Relaxed structures from a DFT study of the reaction S-S + HBr → S-Br + H-S of one molecule with one S-S bond in amorphous GeS2

They can include metastable forms, forms that only their symmetry keeps from distorting, and reference structures, such as a clean host or a free molecule. Many lattices were held, and may come from another functional. Learned potentials proposed many of the starting structures, and made any amorphous part.

A cell of the film with the gas or its products, at a minimum along the reaction's path (1 Br, 34 Ge, 1 H and 68 S atoms), relaxed in r2SCAN+rVV10:
104
Lattice="13.929 0.1517 0.3745 0.147 13.489 0.2666 0.3714 0.2651 14.7419" pbc="T T T"
S 8.311 0.461 0.355
Ge 8.784 6.319 0.532
Ge 6.337 1.265 0.719
S 3.142 2.809 1.003
S 1.372 10.807 0.965
S 12.098 2.133 1.058
S 10.076 7.807 1.593
S 4.729 5.794 1.753
Ge 2.684 6.675 1.835
S 13.184 8.359 2.199
S 8.315 5.021 2.291
S 1.18 0.721 2.633
Ge 0.944 9.407 2.638
S 1.3 5.168 2.729
Ge 12.907 1.023 2.816
S 5.888 1.789 2.844
S 11.856 5 2.935
S 11.897 12.611 2.866
Ge 9.995 6.208 3.156
S 2.839 8.389 3.248
Ge 13.39 6.514 3.421
S 7.239 8.808 3.39
S 4.915 11.68 4.188
S 8.199 12.417 4.211
S 10.743 9.788 4.302
S 6.062 7.495 4.449
Ge 6.231 13.48 4.365
S 3.22 3.021 4.499
S 0.484 10.564 4.508
Ge 6.887 10.664 4.574
Ge 12.298 11.335 4.646
Ge 1.516 1.621 4.655
Br 8.703 2.69 4.848
S 12.208 1.708 4.865
H 10.145 2.576 4.9
S 9.631 6.712 5.302
S 13.64 3.011 5.522
S 13.332 7.16 5.555
Ge 11.332 8.115 5.633
S 5.877 0.981 6.111
S 2.211 13.311 6.108
S 5.524 4.698 6.205
Ge 3.482 3.846 6.548
Ge 6.269 8.096 6.628
S 11.732 12.367 6.564
S 7.278 10.058 6.698
S 1.988 5.485 6.846
Ge 3.874 0.502 6.955
S 4.14 8.585 7.179
S 11.291 8.58 7.812
S 9.647 3.962 7.898
S 7.477 6.894 8.093
Ge 11.632 10.747 8.076
S 3.272 2.309 8.152
Ge 3.129 6.894 8.172
Ge 6.124 5.143 8.301
S 4.533 12.104 8.269
S 8.436 0.46 9.005
S 13.727 10.799 9.115
S 12.02 0.757 9.347
S 1.506 7.914 9.347
Ge 8.575 2.643 9.353
S 12.747 4.502 9.386
S 6.486 3.36 9.578
S 4.388 5.713 9.558
S 10.131 11.003 9.652
Ge 10.588 4.64 9.806
Ge 13.768 12.835 9.759
Ge 3.189 11.771 10.005
S 1.628 13.439 10.297
S 9.871 6.641 10.444
Ge 10.307 13.099 10.433
S 1.738 4.548 10.473
Ge 2.596 9.421 10.595
S 4.608 8.636 11.004
S 9.792 3.044 11.166
Ge 13.539 4.631 11.471
S 7.519 10.094 11.674
S 4.475 12.296 11.773
S 3.784 2.207 12.113
S 13.115 6.648 12.329
Ge 5.375 10.305 12.256
S 12.894 2.664 12.37
Ge 2.738 4.152 12.402
Ge 10.894 6.811 12.424
S 1.405 9.954 12.43
S 10.53 13.084 12.576
S 4.357 5.567 12.943
S 10.694 8.946 13.004
Ge 8.241 12.882 13.456
Ge 8.551 9.396 13.556
S 10.248 5.253 13.875
S 1.15 4.381 13.975
S 1.43 0.575 14.088
Ge 3.497 1.481 14.188
S 7.457 7.558 14.233
Ge 14.082 2.56 14.259
Ge 2.674 9.625 14.262
S 6.839 3.534 14.43
S 4.887 9.98 14.403
S 2.181 7.499 14.609
Ge 4.916 4.536 14.853
S 8.629 11.047 14.957
S 5.263 13.555 14.98

A cell of the film with the gas or its products, at a minimum along the reaction's path (1 Br, 34 Ge, 1 H and 68 S atoms), relaxed in r2SCAN+rVV10:
104
Lattice="13.929 0.1517 0.3745 0.147 13.489 0.2666 0.3714 0.2651 14.7419" pbc="T T T"
S 8.342 0.443 0.357
Ge 8.809 6.31 0.521
Ge 6.37 1.25 0.7
S 3.173 2.793 1.016
S 1.395 10.804 0.964
S 12.115 2.13 1.052
S 10.101 7.795 1.58
S 4.76 5.785 1.756
Ge 2.716 6.673 1.839
S 13.213 8.357 2.195
S 8.343 5.019 2.287
S 1.174 0.717 2.645
Ge 0.968 9.407 2.639
S 1.336 5.166 2.737
Ge 12.897 1.046 2.848
S 5.919 1.765 2.849
S 11.895 4.995 2.917
S 11.913 12.619 2.861
Ge 10.033 6.195 3.147
S 2.867 8.391 3.248
Ge 13.422 6.509 3.412
S 7.247 8.783 3.377
H 7.697 2.409 3.869
S 4.92 11.658 4.186
S 8.208 12.395 4.216
S 10.766 9.789 4.294
S 6.08 7.466 4.444
Ge 6.239 13.442 4.395
S 3.229 2.993 4.508
S 0.499 10.563 4.506
Ge 6.898 10.634 4.565
Ge 12.313 11.345 4.636
Ge 1.512 1.6 4.669
Br 8.828 2.612 4.78
S 12.17 1.775 4.855
S 9.664 6.707 5.289
S 13.655 3.005 5.528
S 13.361 7.158 5.545
Ge 11.363 8.115 5.619
S 5.886 0.968 6.119
S 2.222 13.284 6.115
S 5.537 4.677 6.207
Ge 3.493 3.83 6.55
Ge 6.285 8.074 6.622
S 11.759 12.379 6.558
S 7.291 10.038 6.688
S 2.002 5.471 6.852
Ge 3.878 0.483 6.961
S 4.16 8.571 7.173
S 11.317 8.578 7.797
S 9.662 3.904 7.886
S 7.501 6.873 8.081
Ge 11.651 10.748 8.061
S 3.287 2.293 8.157
Ge 3.147 6.884 8.17
Ge 6.141 5.128 8.3
S 4.547 12.09 8.279
S 8.423 0.432 9.03
S 13.738 10.791 9.114
S 12.019 0.738 9.346
S 1.524 7.904 9.345
Ge 8.582 2.616 9.362
S 12.783 4.454 9.371
S 6.502 3.354 9.591
S 4.412 5.712 9.56
S 10.138 10.983 9.63
Ge 10.623 4.591 9.784
Ge 13.775 12.826 9.76
Ge 3.197 11.76 10.011
S 1.635 13.429 10.302
S 9.901 6.596 10.41
Ge 10.312 13.069 10.431
S 1.768 4.534 10.474
Ge 2.608 9.41 10.598
S 4.622 8.629 11.007
S 9.821 3.013 11.161
Ge 13.566 4.597 11.461
S 7.532 10.092 11.67
S 4.484 12.289 11.777
S 3.815 2.194 12.123
S 13.129 6.614 12.316
Ge 5.389 10.299 12.257
S 12.93 2.633 12.366
Ge 2.762 4.138 12.406
Ge 10.906 6.779 12.398
S 1.417 9.94 12.433
S 10.549 13.042 12.573
S 4.383 5.553 12.949
S 10.705 8.918 12.969
Ge 8.569 9.376 13.542
Ge 8.267 12.853 13.455
S 10.253 5.233 13.86
S 1.177 4.362 13.979
S 1.457 0.56 14.098
Ge 3.517 1.47 14.196
S 7.473 7.544 14.229
Ge 14.104 2.542 14.267
Ge 2.689 9.617 14.264
S 6.868 3.526 14.437
S 4.905 9.975 14.403
S 2.213 7.488 14.611
Ge 4.939 4.525 14.861
S 8.657 11.021 14.953
S 5.287 13.544 14.998

A cell of the film after the reaction (1 Br, 34 Ge, 1 H and 68 S atoms), relaxed in r2SCAN+rVV10:
104
Lattice="13.929 0.1517 0.3745 0.147 13.489 0.2666 0.3714 0.2651 14.7419" pbc="T T T"
S 8.285 0.468 0.295
Ge 8.734 6.359 0.478
Ge 6.331 1.297 0.712
S 11.893 2.136 0.976
S 1.423 10.881 0.986
S 3.124 2.828 1.073
S 10.025 7.862 1.521
S 4.717 5.83 1.753
Ge 2.683 6.735 1.825
S 13.179 8.459 2.132
S 8.267 5.093 2.263
Ge 0.935 9.472 2.63
S 1.266 5.224 2.664
S 11.901 12.576 2.735
S 0.829 1.022 2.767
S 11.852 5.085 2.778
Ge 12.54 1.147 2.889
S 6.079 1.846 2.874
Ge 9.979 6.261 3.085
Ge 13.366 6.592 3.312
S 2.806 8.421 3.272
S 7.163 8.767 3.353
Br 9.41 2.015 3.668
S 4.926 11.726 4.122
S 10.708 9.799 4.246
S 8.222 12.352 4.178
S 6.007 7.46 4.442
Ge 6.293 13.482 4.351
S 3.108 3.045 4.518
S 0.422 10.601 4.501
Ge 6.858 10.639 4.525
S 11.415 2.005 4.64
Ge 12.238 11.379 4.566
Ge 1.409 1.649 4.824
S 9.633 6.719 5.242
S 13.317 7.171 5.466
Ge 11.324 8.139 5.572
H 13.641 3.78 5.811
S 2.315 13.26 5.997
S 5.931 0.987 6.091
S 5.48 4.697 6.221
S 13.749 2.626 6.502
S 11.649 12.453 6.461
Ge 3.439 3.846 6.564
Ge 6.228 8.085 6.611
S 7.238 10.046 6.654
Ge 3.917 0.492 6.911
S 1.949 5.481 6.922
S 4.109 8.588 7.185
S 11.307 8.638 7.739
S 9.6 3.877 7.856
Ge 11.624 10.82 7.973
S 3.297 2.268 8.14
S 7.454 6.888 8.066
Ge 3.106 6.909 8.207
S 4.555 12.1 8.25
Ge 6.088 5.151 8.314
S 8.37 0.431 9.018
S 13.732 10.853 8.98
S 11.981 0.761 9.354
Ge 8.519 2.613 9.356
S 12.724 4.472 9.366
S 1.483 7.938 9.379
S 6.454 3.378 9.611
S 4.376 5.74 9.594
S 10.141 11.006 9.58
Ge 13.746 12.856 9.719
Ge 10.559 4.592 9.752
Ge 3.182 11.802 9.97
S 1.607 13.464 10.253
S 9.844 6.603 10.366
Ge 10.27 13.08 10.411
S 1.711 4.537 10.493
Ge 2.572 9.465 10.602
S 4.576 8.668 11.019
S 9.777 3.016 11.141
Ge 13.504 4.605 11.46
S 7.496 10.131 11.612
S 4.458 12.346 11.741
S 3.696 2.184 12.177
Ge 5.363 10.36 12.227
S 13.063 6.623 12.306
S 12.882 2.637 12.364
Ge 2.661 4.135 12.447
Ge 10.841 6.792 12.362
S 1.397 10.029 12.437
S 10.476 13.035 12.553
S 10.648 8.937 12.913
S 4.284 5.553 12.969
Ge 8.185 12.882 13.42
Ge 8.514 9.407 13.487
S 10.173 5.26 13.832
S 1.079 4.383 14.021
S 1.356 0.604 14.229
S 7.407 7.575 14.162
Ge 3.432 1.493 14.267
Ge 13.991 2.567 14.312
Ge 2.684 9.701 14.259
S 6.798 3.559 14.416
S 4.899 10.063 14.382
S 2.204 7.571 14.594
Ge 4.875 4.547 14.88
S 8.588 11.043 14.909
S 5.223 13.586 15.062

A cell of the film after the gas was taken out (34 Ge and 68 S atoms), relaxed in r2SCAN+rVV10:
102
Lattice="13.929 0.1517 0.3745 0.147 13.489 0.2666 0.3714 0.2651 14.7419" pbc="T T T"
S 8.323 0.448 0.339
Ge 8.797 6.29 0.538
Ge 6.366 1.28 0.737
S 12.076 2.136 1.034
S 3.159 2.815 1.036
S 1.389 10.826 0.956
S 10.079 7.805 1.574
S 4.746 5.807 1.752
Ge 2.704 6.696 1.831
S 13.202 8.383 2.192
S 8.355 5.007 2.326
Ge 0.96 9.432 2.631
S 1.123 0.74 2.66
S 1.326 5.189 2.729
Ge 12.852 1.054 2.831
S 11.896 12.611 2.842
S 6.04 1.847 2.88
S 11.895 5.026 2.908
Ge 10.035 6.223 3.151
S 2.857 8.413 3.239
Ge 13.419 6.538 3.409
S 7.245 8.837 3.397
S 4.926 11.723 4.178
S 8.212 12.429 4.242
S 10.756 9.799 4.301
S 6.065 7.516 4.441
Ge 6.253 13.512 4.38
S 3.166 2.997 4.516
S 0.493 10.585 4.5
Ge 6.884 10.686 4.591
Ge 12.305 11.355 4.629
Ge 1.436 1.618 4.692
S 12.06 1.788 4.811
S 9.659 6.727 5.293
S 13.547 3.001 5.534
S 13.358 7.179 5.545
Ge 11.36 8.131 5.627
S 5.871 1.004 6.122
S 2.191 13.307 6.13
S 5.499 4.699 6.205
Ge 3.457 3.843 6.55
Ge 6.26 8.096 6.625
S 11.758 12.394 6.552
S 7.26 10.064 6.713
S 1.97 5.487 6.857
Ge 3.86 0.512 6.957
S 4.131 8.581 7.175
S 11.314 8.595 7.804
S 9.618 3.879 7.87
S 7.473 6.88 8.079
Ge 11.65 10.766 8.058
S 3.26 2.313 8.162
Ge 3.12 6.894 8.175
Ge 6.109 5.137 8.3
S 4.534 12.116 8.269
S 8.399 0.425 9.048
S 13.742 10.811 9.102
S 12.007 0.748 9.347
Ge 8.544 2.61 9.369
S 12.751 4.456 9.354
S 1.502 7.917 9.354
S 6.467 3.358 9.591
S 4.383 5.72 9.564
S 10.142 10.993 9.633
Ge 10.588 4.591 9.761
Ge 13.771 12.844 9.756
Ge 3.193 11.778 10.006
S 1.628 13.443 10.307
S 9.868 6.591 10.404
Ge 10.304 13.078 10.44
S 1.742 4.528 10.472
Ge 2.596 9.427 10.594
S 4.604 8.635 11.005
S 9.797 3.02 11.153
Ge 13.535 4.597 11.447
S 7.522 10.063 11.672
S 4.489 12.297 11.77
S 3.795 2.196 12.141
S 13.099 6.613 12.301
Ge 5.381 10.302 12.252
S 12.906 2.635 12.359
Ge 2.736 4.139 12.409
Ge 10.878 6.769 12.395
S 1.41 9.967 12.429
S 10.528 13.056 12.581
S 4.354 5.559 12.95
S 10.682 8.906 12.971
Ge 8.237 12.86 13.454
Ge 8.55 9.367 13.556
S 10.241 5.222 13.867
S 1.15 4.372 13.979
S 1.437 0.579 14.116
Ge 3.503 1.486 14.223
Ge 14.078 2.553 14.263
S 7.459 7.529 14.253
Ge 2.684 9.636 14.258
S 6.849 3.541 14.432
S 4.899 9.988 14.401
S 2.198 7.509 14.604
Ge 4.921 4.537 14.865
S 8.633 11.023 14.953
S 5.272 13.569 15.044

A cell of the film with the gas or its products, at a minimum along the reaction's path (1 Br, 34 Ge, 1 H and 68 S atoms), relaxed in r2SCAN+rVV10:
104
Lattice="14.2272 -0.506 -0.2694 -0.4962 14.2241 -0.0402 -0.2698 -0.0432 13.937" pbc="T T T"
Ge 9.932 1.537 -0.008
Ge 12.84 3.168 0.126
Ge 2.584 8.878 0.162
Ge 6.879 1.42 0.253
S 8.715 10.01 0.644
S 13.624 1.151 0.71
S 4.784 1.476 0.912
S -0.03 5.359 1.035
S 8.738 6.273 1.11
S 10.963 3.22 1.307
S 11.937 8.505 1.302
Ge 11.088 6.027 1.506
S 5.838 8.099 1.496
S 5.64 11.856 1.579
S 8.393 1.007 1.73
Ge 8.073 8.201 1.848
S 5.473 4.914 1.927
S -0.245 12.108 2.051
S 2.779 9.454 2.343
Ge 4.984 9.887 2.437
Ge 4.573 2.99 2.545
S 2.365 2.683 2.644
Ge 12.654 10.152 2.753
S 2.114 6.296 3.56
S 10.796 10.939 3.684
Ge 1.279 11.389 3.677
Ge 6.055 12.266 3.716
S 13.652 3.46 3.816
S 11.459 6.144 3.823
S 12.113 0.183 3.86
S 8.2 12.732 3.938
S 8.428 8.472 4.022
Ge 1.641 4.188 4.11
Ge 6.23 4.922 4.051
S 8.406 4.677 4.377
S -0.159 9.665 4.374
S 4.756 13.909 4.428
S 5.511 2.874 4.553
S 5.456 10.29 4.571
Ge 9.512 6.615 4.652
Ge 13.183 1.709 5.114
Ge 11.511 12.538 5.053
S 5.434 6.615 5.275
Ge 3.244 6.242 5.482
S 8.365 1.339 6.035
S 13.467 11.977 5.984
Ge 8.235 13.344 6.067
S 2.557 4.218 6.152
S 0.826 1.372 6.296
S 11.593 2.375 6.514
Ge 4.895 13.455 6.6
S 9.599 7.378 6.782
S 2.571 7.919 6.813
S 3.024 12.298 6.83
S 13.157 5.818 6.913
S 10.192 12.705 6.882
S 6.687 12.272 7.251
S -0.568 14.171 7.419
S 6.953 4.129 7.514
Ge 7.186 1.94 7.805
S 5.157 1.004 7.947
Ge 12.522 3.886 7.853
Ge 11.321 6.577 7.939
S 5.829 8.37 8.216
Ge 3.824 7.53 8.611
S 10.81 4.679 9.044
S 3.8 5.343 8.996
S 0.861 10.999 8.997
Ge 2.738 12.199 9.023
S -0.089 3.264 9.182
S 12.12 8.19 9.302
Ge 5.887 4.69 9.402
S 8.729 9.211 9.411
S 8.465 1.642 9.652
S 2.65 -0.087 9.982
S 4.662 11.562 9.989
Ge 6.972 8.043 10.097
H 8.424 13.759 10.14
S 2.714 8.4 10.334
S 5.14 2.961 10.617
S 7.31 5.889 10.636
Ge 10.468 8.693 10.704
Br 9.097 12.641 10.763
S 0.368 11.108 10.983
S 13.466 -0.212 11.122
S 0.123 6.173 11.216
Ge 4.182 9.785 11.222
Ge 6.965 1.9 11.267
Ge -0.207 3.987 11.264
Ge 0.623 13.308 11.336
S 12.012 3.101 11.908
S 6.085 8.92 11.938
S 11.143 10.37 12.049
S 9.877 7.282 12.334
S 6.419 0.054 12.365
S 1.444 3.036 12.408
Ge 0.33 1.208 13.119
S 7.72 3.077 13.054
S 3.342 10.555 13.137
Ge 0.62 6.551 13.333
S 1.288 13.784 13.422
S 0.161 8.722 13.621
Ge 10.242 9.094 13.638
S 2.836 6.701 13.738

A cell of the film with the gas or its products, at a minimum along the reaction's path (1 Br, 34 Ge, 1 H and 68 S atoms), relaxed in r2SCAN+rVV10:
104
Lattice="14.2272 -0.506 -0.2694 -0.4962 14.2241 -0.0402 -0.2698 -0.0432 13.937" pbc="T T T"
Ge 9.92 1.528 -0.063
Ge 12.823 3.183 0.098
Ge 2.583 8.894 0.122
Ge 6.81 1.424 0.205
S 8.73 10.019 0.614
S 13.604 1.164 0.691
S 4.742 1.516 0.946
S -0.03 5.364 1.004
S 8.74 6.272 1.075
S 10.936 3.252 1.267
S 11.958 8.515 1.297
Ge 11.082 6.007 1.491
S 5.852 8.11 1.452
S 5.663 11.865 1.531
S 8.354 0.942 1.632
Ge 8.084 8.205 1.816
S 5.431 4.938 1.962
S -0.245 12.139 2.03
S 2.787 9.471 2.3
Ge 4.994 9.902 2.388
Ge 4.542 3.013 2.588
S 2.335 2.696 2.686
Ge 12.662 10.176 2.731
S 2.094 6.323 3.551
Ge 1.288 11.414 3.646
S 10.798 10.946 3.661
Ge 6.058 12.279 3.672
S 12.088 0.196 3.839
S 13.616 3.482 3.797
S 11.442 6.148 3.81
S 8.204 12.736 3.901
S 8.421 8.484 3.993
Ge 1.602 4.223 4.119
Ge 6.214 4.938 4.074
S -0.144 9.688 4.346
S 8.396 4.695 4.352
S 4.751 13.921 4.372
S 5.451 10.305 4.525
S 5.49 2.897 4.591
Ge 9.498 6.63 4.638
Ge 11.502 12.549 5.032
Ge 13.16 1.724 5.089
S 5.423 6.633 5.292
Ge 3.227 6.277 5.472
S 8.362 1.331 5.999
S 13.462 11.998 5.958
Ge 8.224 13.345 6.032
S 2.512 4.269 6.162
S 0.811 1.393 6.259
S 11.579 2.377 6.505
Ge 4.881 13.484 6.55
S 9.599 7.399 6.771
S 2.58 7.977 6.786
S 3.009 12.327 6.791
S 13.152 5.818 6.887
S 10.177 12.7 6.856
S 6.659 12.28 7.199
S -0.577 14.194 7.39
S 7.084 4.108 7.515
Ge 7.211 1.904 7.801
Ge 12.521 3.886 7.835
S 5.136 1.05 7.87
Ge 11.318 6.575 7.915
S 5.859 8.483 8.174
Ge 3.869 7.596 8.56
S 3.892 5.405 8.909
S 10.813 4.684 9.03
S 0.867 11.021 8.963
Ge 2.734 12.238 8.985
S -0.086 3.268 9.158
Ge 5.973 4.743 9.342
S 12.133 8.192 9.272
S 8.757 9.345 9.437
S 8.412 1.384 9.631
S 2.631 -0.05 9.943
S 4.654 11.611 9.965
Ge 6.991 8.131 10.055
S 2.736 8.424 10.291
S 7.397 5.978 10.544
S 5.172 3.044 10.558
Ge 10.496 8.708 10.677
S 0.38 11.128 10.95
S 13.454 -0.2 11.101
Ge 6.919 1.849 11.192
Ge -0.205 3.992 11.241
S 0.138 6.175 11.186
Ge 4.18 9.825 11.189
Ge 0.62 13.33 11.303
H 9.597 11.746 11.805
Br 8.401 12.581 11.847
S 12.009 3.113 11.877
S 6.079 8.95 11.906
S 11.235 10.365 12.038
S 6.116 0.117 12.321
S 9.908 7.307 12.313
S 1.439 3.035 12.39
S 7.723 3.015 12.978
Ge 0.316 1.216 13.105
S 3.336 10.579 13.107
Ge 0.623 6.558 13.304
S 1.278 13.793 13.395
S 0.161 8.731 13.577
Ge 10.272 9.104 13.638
S 2.839 6.717 13.705

A cell of the film after the reaction (1 Br, 34 Ge, 1 H and 68 S atoms), relaxed in r2SCAN+rVV10:
104
Lattice="14.2272 -0.506 -0.2694 -0.4962 14.2241 -0.0402 -0.2698 -0.0432 13.937" pbc="T T T"
S 3.019 6.784 -0.083
Ge 9.881 1.535 0.135
Ge 6.831 1.536 0.232
Ge 12.774 3.185 0.204
Ge 2.478 8.924 0.187
S 8.621 10.089 0.716
S 13.544 1.163 0.796
S 4.715 1.656 0.792
S -0.137 5.397 1.129
S 8.607 6.351 1.172
S 11.8 8.547 1.304
S 13.627 11.623 1.263
S 10.9 3.268 1.38
Ge 10.959 6.081 1.535
S 5.731 8.192 1.537
S 5.383 11.953 1.543
S 8.244 1.255 1.827
S 5.389 5.034 1.942
Ge 7.965 8.282 1.931
S 2.602 9.564 2.349
Ge 4.819 9.974 2.438
Ge 4.507 3.089 2.502
S 2.308 2.752 2.629
Ge 12.374 10.362 2.571
Ge 1.024 11.888 3.17
S 10.551 11.167 3.516
S 1.971 6.335 3.648
Ge 5.818 12.388 3.667
S 11.377 6.203 3.84
S 7.97 12.842 3.795
S 13.625 3.294 3.962
S 12.73 -0.229 4.113
Ge 6.153 4.979 4.061
S 8.331 8.513 4.111
Ge 1.584 4.194 4.16
S 8.326 4.713 4.387
S -0.333 10.335 4.355
S 4.474 13.988 4.391
S 5.46 2.909 4.496
S 5.309 10.401 4.557
Ge 9.427 6.64 4.695
Ge 13.419 1.527 5.329
S 5.357 6.662 5.298
Ge 11.417 12.271 5.277
Ge 3.175 6.266 5.527
Ge 8.032 13.467 5.904
S 8.227 1.454 5.959
S 2.573 4.212 6.167
S 12.705 10.803 6.454
S 11.672 2.086 6.6
Ge 4.692 13.553 6.563
S 1.052 1.483 6.707
S 9.911 12.822 6.847
S 12.998 5.671 6.928
S 9.508 7.322 6.853
S 2.489 7.882 6.92
S 2.859 12.369 6.907
S 6.51 12.38 7.118
S 6.978 4.137 7.611
S 0.095 0.003 7.752
Ge 7.104 1.929 7.802
S 5.013 1.119 7.887
Ge 12.431 3.729 7.887
Ge 11.175 6.399 7.996
S 5.774 8.305 8.248
H 13.898 0.277 8.508
Br 12.016 11.35 8.554
Ge 3.781 7.459 8.682
S 10.647 4.45 9.007
S 3.77 5.268 9.049
Ge 2.771 12.205 9.119
S 0.943 10.958 9.17
S -0.085 3.305 9.277
S 12.023 7.897 9.445
S 8.657 9.237 9.41
Ge 5.869 4.659 9.476
S 8.371 1.301 9.562
S 4.719 11.484 9.964
Ge 6.927 8.034 10.127
S 2.769 -0.121 10.207
S 2.729 8.313 10.445
S 5.17 2.9 10.674
S 7.256 5.893 10.717
Ge 10.362 8.653 10.713
S 13.493 -0.27 11.233
Ge 7.005 1.783 11.226
S 0.444 11.082 11.151
S 0.092 6.161 11.31
Ge 4.176 9.765 11.259
Ge -0.272 3.989 11.362
Ge 0.682 13.282 11.491
S 11.942 3.111 11.986
S 6.086 8.926 11.983
S 10.997 10.392 12.007
S 9.69 7.324 12.386
S 6.452 0.02 12.455
S 1.38 3.05 12.519
S 7.806 3.046 12.947
Ge 0.295 1.213 13.234
S 3.306 10.556 13.155
Ge 0.544 6.563 13.427
S 0.055 8.735 13.644
Ge 10.102 9.149 13.635
S 1.302 13.838 13.578

A cell of the film with the gas or its products, at a minimum along the reaction's path (1 Br, 34 Ge, 1 H and 68 S atoms), relaxed in r2SCAN+rVV10:
104
Lattice="13.7177 0.3392 -0.3942 0.3244 13.7285 0.0822 -0.3886 0.0841 14.7193" pbc="T T T"
S 10.036 8.023 0.026
S 12.757 10.027 0.014
S 13.04 2.49 0.088
S 2.171 10.68 0.162
Ge 4.925 7.425 0.341
S 2.868 6.517 0.563
S 6.837 6.337 0.67
S 10.283 4.428 0.842
Ge 8.642 13.148 0.867
Ge 8.599 3.023 1.154
S 13.005 6.588 1.232
S 2.489 0.358 1.336
S 9.893 1.011 1.348
Ge 11.86 8.517 1.299
S 9.378 11.143 1.261
S 4.443 3.412 1.376
S 6.439 0.351 1.563
S 5.145 9.181 1.697
S 13.222 12.967 2.071
Ge 0.416 0.994 2.235
Ge 3.356 5.155 2.23
S 11.136 3.876 2.616
S 7.58 3.621 3.032
Ge 11.58 13.755 3.221
S 1.601 4.311 3.329
S 9.255 6.785 3.282
S 11.751 9.249 3.405
Ge 0.358 6.14 3.583
S 4.841 6.125 3.605
Ge 6.364 0.212 3.778
Ge 9.397 4.652 3.851
S 4.543 1.437 4.099
S 1.541 7.975 4.07
S 10.435 12.09 4.142
S 6.146 11.815 4.173
Ge 11.013 7.447 4.486
S 11.833 1.658 4.551
S 12.7 6.033 4.904
Ge 3.516 7.37 4.943
S 8.01 1.044 5.045
S 3.912 9.619 5.26
Ge 9.405 12.983 5.906
S 9.631 4.34 6.042
S 6.78 6.811 6.17
S 0.184 12.001 6.184
Ge 12.354 0.363 6.303
Ge 4.608 1.699 6.298
Ge 6.197 11.797 6.385
S 10.157 8.028 6.461
S 2.449 2.156 6.587
S 6.069 3.386 6.719
S 3.277 6.185 6.826
Ge 8.82 6.275 6.881
S 4.864 10.062 7.036
S 8.31 11.375 6.996
Ge 5.35 5.441 7.248
S 10.812 13.598 7.488
S 5.808 13.725 7.556
S 13.29 1.637 7.874
Ge 0.92 11.483 8.229
S 1.454 9.329 8.347
Ge 1.787 0.996 8.371
S 2.778 12.621 8.662
S 13.389 4.955 8.948
S 10.345 3.095 9.053
S 9.027 6.258 9.095
S 5.338 5.842 9.448
S 11.994 8.376 9.445
S 13.111 11.9 9.482
S 2.655 2.246 9.975
Ge -0.007 9.432 10.048
Ge 7.349 5.175 10.14
S 7.111 2.954 10.331
Ge 12.012 3.847 10.313
Br 6.166 11.094 10.319
Ge 12.999 6.619 10.379
S 9.431 13.667 10.41
H 4.876 11.613 10.648
Ge 9.169 2.147 10.672
S 12.937 1.989 11.117
S 1.283 6.977 11.537
S 11.632 5.513 11.764
S 0.883 8.938 12.031
Ge 2.275 1.579 12.09
S 7.856 6.136 12.114
S 9.618 10.617 12.172
Ge 9.785 12.832 12.443
S 1.641 13.33 12.482
S 9.857 2.752 12.696
S 4.48 5.117 12.656
Ge 11.792 1.666 13.032
Ge 11.3 8.96 13.006
S 4.299 1.581 13.057
S 4.334 8.595 13.132
S 1.48 3.388 13.165
S 11.767 13.185 13.348
S 7.888 13.507 13.422
Ge 6.478 5.16 13.562
Ge 3.56 3.502 13.915
S 4.723 12.204 14.03
S 6.911 3.013 14.086
Ge 8.15 9.992 14.147
Ge 2.577 12.809 14.459
Ge 3.922 10.245 14.587

A cell of the film with the gas or its products, at a minimum along the reaction's path (1 Br, 34 Ge, 1 H and 68 S atoms), relaxed in r2SCAN+rVV10:
104
Lattice="13.7177 0.3392 -0.3942 0.3244 13.7285 0.0822 -0.3886 0.0841 14.7193" pbc="T T T"
S 9.989 8.012 0.013
S 12.741 9.972 -0.024
S 13.002 2.456 0.137
S 2.169 10.634 0.169
Ge 4.909 7.371 0.36
S 2.851 6.473 0.591
S 6.812 6.283 0.719
S 10.24 4.402 0.876
Ge 8.639 13.094 0.999
Ge 8.571 2.992 1.21
S 12.921 6.528 1.198
Ge 11.827 8.482 1.274
S 9.462 11.116 1.337
S 2.479 0.289 1.372
S 9.856 0.983 1.449
S 4.423 3.339 1.437
S 5.186 9.167 1.667
S 6.705 13.804 1.869
S 13.19 12.917 2.095
Ge 3.301 5.072 2.244
Ge 0.406 0.938 2.255
S 11.086 3.876 2.659
S 7.54 3.597 3.079
S 1.512 4.244 3.309
S 9.197 6.792 3.289
Ge 11.603 13.725 3.301
S 11.727 9.231 3.377
S 4.766 6.017 3.635
Ge 0.252 6.067 3.556
Ge 9.343 4.666 3.885
S 1.46 7.881 4.013
H 4.334 9.502 3.992
Ge 6.747 13.879 4.096
S 4.622 1.409 4.284
S 10.477 12.095 4.312
S 11.894 1.684 4.546
Ge 10.96 7.456 4.488
S 6.192 11.824 4.753
S 12.615 6.003 4.903
Ge 3.384 7.222 4.915
S 8.095 1.09 5.165
S 4.18 9.252 5.314
S 9.582 4.408 6.082
Ge 9.553 13.091 6.085
S 6.739 6.991 6.242
S 0.318 12.115 6.24
Ge 12.491 0.481 6.338
Ge 4.74 1.868 6.453
S 10.122 8.087 6.456
S 2.595 2.368 6.72
S 6.157 3.608 6.662
S 3.196 6.147 6.864
Ge 8.763 6.352 6.909
Ge 6.402 12.086 6.951
Ge 5.324 5.579 7.288
S 8.536 11.619 7.386
S 10.996 13.773 7.594
S 5.647 0.356 7.84
S 13.397 1.838 7.842
S 5.336 10.436 8.035
Ge 1.046 11.599 8.291
Ge 1.873 1.15 8.438
S 1.614 9.449 8.382
S 2.864 12.786 8.759
S 13.347 4.98 8.938
S 10.302 3.148 9.109
S 8.989 6.325 9.127
S 12.094 8.439 9.378
S 5.294 5.913 9.499
S 13.206 11.947 9.516
Ge 0.104 9.479 10.045
S 2.632 2.382 10.101
Br 5.882 11.065 10.075
Ge 7.313 5.235 10.171
Ge 11.99 3.895 10.342
S 7.064 3.015 10.358
Ge 13.02 6.662 10.357
S 9.288 13.716 10.482
Ge 9.116 2.198 10.72
S 12.909 2.03 11.147
S 1.321 6.967 11.507
S 11.641 5.594 11.769
S 0.942 8.923 12.034
Ge 2.233 1.583 12.159
S 7.831 6.127 12.175
S 9.511 10.653 12.22
Ge 9.711 12.864 12.502
S 1.585 13.337 12.521
S 9.829 2.789 12.741
S 4.463 5.06 12.707
Ge 11.207 8.968 12.975
S 4.265 1.529 13.113
Ge 11.756 1.681 13.055
S 4.323 8.529 13.14
S 1.459 3.374 13.28
S 11.722 13.197 13.341
Ge 6.462 5.108 13.608
S 7.836 13.501 13.562
Ge 3.552 3.447 13.981
S 4.704 12.169 14.007
S 6.878 2.957 14.147
Ge 8.118 10.019 14.25
Ge 2.561 12.773 14.466
Ge 3.913 10.207 14.56
